Calculated properties

crystal; symmetry; system; theory; density of states within about 0.4 eV of the Fermi level [states/eV per atom]
SrHf3N4; P63/mmc, no. 194; As on the N site (6-fold site), 1 in every 24 substituted; HSE06; 0.190